Cs2Ca2PAs (space group I-4m2) by PBEsol => formation energy per atom -0.85 eV atom⁻¹
YTiH6 (space group Fm-3m) by PBEsol => formation energy per atom 0.00 eV atom⁻¹
Co₂PtNi₃ (space group P3m1, no. 156) by MACE-MPA-0 (machine-learned potential) => formation energy per atom 0.05 eV atom⁻¹
Ti2TaNbRu2Al10 (space group I4/mmm) by LDA (remark: doubtful: it includes the strain energy of another functional's geometry) => formation energy per atom -0.32 eV atom⁻¹
MoWIr₂Co₄ (space group Amm2, no. 38) by mBEEF (remark: doubtful: it includes the strain energy of another functional's geometry) => formation energy per atom -0.13 eV atom⁻¹
ZnTiCl6 (space group Fm-3m) by r²SCAN => formation energy per atom -1.46 eV atom⁻¹
Tl₂PdF₃Cl (space group Amm2, no. 38) by LDA (remark: doubtful: it includes the strain energy of another functional's geometry) => formation energy per atom -1.41 eV atom⁻¹
Tl2SnF2Cl4 (space group C2/m) by r2SCAN+rVV10 => formation energy per atom -1.68 eV atom⁻¹
InZrCu4 (space group F-43m) by PBEsol => formation energy per atom -0.16 eV atom⁻¹
Ge₃SiC₆ (space group R3m, no. 160) by HSE06 (remark: doubtful: it includes the strain energy of another functional's geometry) => formation energy per atom 0.87 eV atom⁻¹
Fe2PtMnNi4 (space group P4/mmm) by MACE-MPA-0 (machine-learned potential) => formation energy per atom -0.08 eV atom⁻¹
BeCdSnO₄ (space group P4̄2₁m, no. 113) by MACE-MPA-0 (machine-learned potential) => formation energy per atom -1.70 eV atom⁻¹
Na₄Co₇O₁₆ (space group P2₁, no. 4) by HSE06 => formation energy per atom -1.09 eV atom⁻¹
Ca₃La₆BC₂Sn₃ (space group C2/m, no. 12) by MACE-MPA-0 (machine-learned potential) => formation energy per atom -0.43 eV atom⁻¹
PbZnSe₂ (space group I4̄2d, no. 122) by PBEsol => formation energy per atom -0.44 eV atom⁻¹
C24H15F6O8AsS8 (space group P-1) by r2SCAN+D3(BJ) => formation energy per atom -0.47 eV atom⁻¹